MoO$_{2}$Cl$_{2}$ adsorbed on F-terminated Si(111), with one F on each top Si atom, 0.87 intact molecules per nm² / ωB97M-V//r²SCAN+rVV10 (remark: not checked against measurements; an idealized termination) / electronic adsorption energy ΔE$_{ads}$, exothermic negative -0.48 eV
EtSH adsorbed on fluorinated α-Al2O3(1-102), with 8.2 terminal F and 8.2 bridging F per nm², 0.82 intact molecules per nm² / RPBE-D3//r²SCAN+rVV10 (remark: not checked against measurements; the surface is metastable, as it has a lower form; a bond of the surface opens) / electronic adsorption energy ΔE$_{ads}$, exothermic negative -0.63 eV
Si2H6 adsorbed on Co/Si-terminated CoSi(100) precovered with 1.3 iPr-amd per nm², 1.56 nm² cell, iPr-amd: N,N'-diisopropylacetamidinate / rev-vdW-DF2 (remark: this method missed its lab check on clean surfaces; it may split as it lands) / adsorbate binding energy (negative = attractive) -2.23 eV
Zr(NMe2)4 adsorbed on a free monolayer of WSe2, 0.66 intact molecules per nm² / ωB97M-V//r²SCAN+rVV10 (remark: not checked against measurements) / electronic adsorption energy ΔE$_{ads}$, exothermic negative -0.93 eV
CHF$_{3}$ on hydroxylated β-Ga$_{2}$O$_{3}$(010) (5.8 terminal and 5.8 bridging OH per nm²), 0.73 intact molecules per nm² / HSE06-D3//r²SCAN+rVV10 (remark: not checked against measurements) / electronic adsorption energy ΔE$_{ads}$, exothermic negative -0.42 eV
AlBr$_{2}$(CH$_{3}$CH(CH$_{2}$)CH$_{3}$) adsorbed on Al-terminated D0₂₃-ZrAl$_{3}$(110) / RPBE//rev-vdW-DF2 (remark: the same calculation in rev-vdW-DF2 missed its lab check) / adsorbate binding energy (negative = attractive) -0.98 eV / E$_{form}$ using solid Al and HBr, CH$_{4}$ and H$_{2}$ gases as references 0.07 eV
CO$_{2}$ adsorbed on Ir(211) with an O precoverage of 5.5 nm⁻², A = 1.09 nm² / optB88-vdW//rev-vdW-DF2 (remark: the same calculation in rev-vdW-DF2 missed its lab check on clean surfaces) / adsorbate binding energy (negative = attractive) -0.33 eV
HNMe2 adsorbed on β-Si3N4(0001) with 6.0 Si-H and 6.0 NH per nm², 0.67 intact molecules per nm² / ωB97M-V//r²SCAN+rVV10 (remark: not checked against measurements) / electronic adsorption energy ΔE$_{ads}$, exothermic negative -0.54 eV
AlH(CH3)Cl adsorbed on Al/Ru-terminated RuAl(110) / r²SCAN+rVV10//rev-vdW-DF2 (remark: the same calculation in rev-vdW-DF2 missed its lab check; the slab's lower magnetic state isn't used) / adsorbate binding energy (negative = attractive) -3.28 eV / E$_{form}$ using solid Al and CH$_{4}$, HCl and H$_{2}$ gases as references -3.23 eV
H2O adsorbed on Ru(0001) precovered with 2.9 PF3 per nm², 1.02 nm² cell / optB88-vdW//rev-vdW-DF2 (remark: the same calculation in rev-vdW-DF2 missed its lab check on clean surfaces) / adsorbate binding energy (negative = attractive) -0.76 eV / E$_{ads}$ − E$_{ads}$(clean surface), positive if weaker -0.15 eV
EtSH adsorbed on α-quartz SiO2(10-10) with 7.6 vicinal silanols per nm², 0.76 intact molecules per nm² / r²SCAN+rVV10 (remark: this method missed its lab check) / electronic adsorption energy ΔE$_{ads}$, exothermic negative -0.51 eV
CH$_{3}$OH adsorbed on Rh(111) with an O precoverage of 11.9 nm⁻², A = 1.01 nm² / rev-vdW-DF2 (remark: this method missed its lab check on clean surfaces) / adsorbate binding energy (negative = attractive) -0.79 eV / E$_{ads}$ − E$_{ads}$(clean surface), positive if weaker -0.13 eV
adsorbed SiF$_{2}$I$_{2}$ on Co/Si-terminated CoSi$_{2}$(110) / rev-vdW-DF2 (remark: this method missed its lab check) / adsorbate binding energy (negative = attractive) -0.82 eV / ΔE$_{f}$ [HF(g)/SiH$_{4}$(g)/HI(g)/H$_{2}$(g) reference] -4.58 eV
Zr(NMe2)4 adsorbed on bare bixbyite In2O3(111), 0.56 intact molecules per nm² / ωB97M-V//r²SCAN+rVV10 (remark: not checked against measurements) / electronic adsorption energy ΔE$_{ads}$, exothermic negative -3.58 eV
Ti(NMe2)4 adsorbed on Ge(100)-(2×1), with one H on each dimer atom, 0.78 intact molecules per nm² / HSE06-D3//r²SCAN+rVV10 (remark: not checked against measurements) / electronic adsorption energy ΔE$_{ads}$, exothermic negative -0.80 eV
SiHMe3 adsorbed on hydroxylated wurtzite ZnO(10-10), with 3.0 terminal OH, 3.0 bridging OH and 3.0 H2O per nm², 0.75 intact molecules per nm² / r²SCAN+rVV10 (remark: not checked against measurements) / electronic adsorption energy ΔE$_{ads}$, exothermic negative -0.52 eV
BCl$_{3}$/GaAs(110)-(OH,H) with one OH on every top Ga and one H on every top As, 0.74 intact molecules per nm² / HSE06-D3//r²SCAN+rVV10 (remark: not checked against measurements; the surface is metastable, as it has a lower form; at best metastable, as a reacted form is lower in r2SCAN+rVV10) / electronic adsorption energy ΔE$_{ads}$, exothermic negative -1.88 eV
WCl5 adsorbed on amorphous HfO2 with 6.7 F per nm², coverage 0.84 per nm², intact / ωB97M-V//r²SCAN+rVV10 (remark: not checked against measurements; one small patch, and a learned potential made the glass; the surface is metastable, as it has a lower form; a bond of the surface opens) / electronic adsorption energy ΔE$_{ads}$, exothermic negative -2.37 eV
CH$_{4}$ on GaN(0001) carrying F at a 3:4 ratio to the top Ga atoms, 0.95 intact molecules per nm² / r²SCAN+rVV10 (remark: not checked against measurements; the slab has an unscreened polarization field; a bond of the surface opens) / electronic adsorption energy ΔE$_{ads}$, exothermic negative -0.30 eV
EtSH adsorbed on Pt(111), with a quarter layer of O in fcc hollows (2×2), 0.94 intact molecules per nm² / r²SCAN+rVV10 (remark: not checked against measurements) / electronic adsorption energy ΔE$_{ads}$, exothermic negative -1.63 eV
B$_{2}$H$_{6}$ over fluorinated rutile SnO$_{2}$(110) bearing F at 4.7 nm⁻² in terminal and 4.7 nm⁻² in bridging sites, 0.78 intact molecules per nm² / HSE06-D3//r²SCAN+rVV10 (remark: not checked against measurements; depends on the slab's thickness; at best metastable, as a reacted form is lower in r2SCAN+rVV10) / electronic adsorption energy ΔE$_{ads}$, exothermic negative -0.31 eV
MoF$_{6}$* on Mo$_{3}$Si(110) (Si-terminated) with 14.8 H per nm² pre-adsorbed, A = 1.35 nm² / RPBE//rev-vdW-DF2 (remark: the same calculation in rev-vdW-DF2 missed its lab check on clean surfaces) / adsorbate binding energy (negative = attractive) -0.92 eV / E$_{ads}$ − E$_{ads}$(clean surface), positive if weaker 0.34 eV
CH$_{3}$C(CH$_{2}$)NH$_{2}$ on the Ni/Si-terminated NiSi(010) surface (b < a < c setting) / r²SCAN+rVV10//rev-vdW-DF2 (remark: the same calculation in rev-vdW-DF2 missed its lab check) / adsorbate binding energy (negative = attractive) -2.82 eV / E$_{form}$ (ref. CH$_{4}$(g), NH$_{3}$(g), H$_{2}$(g)) 0.82 eV
CH3CH(CH3)OH adsorbed on Mo(110) precovered with 10.7 O per nm², 1.12 nm² cell / RPBE//rev-vdW-DF2 (remark: the same calculation in rev-vdW-DF2 missed its lab check on clean surfaces; the layer has a lower arrangement that the search missed) / adsorbate binding energy (negative = attractive) -0.27 eV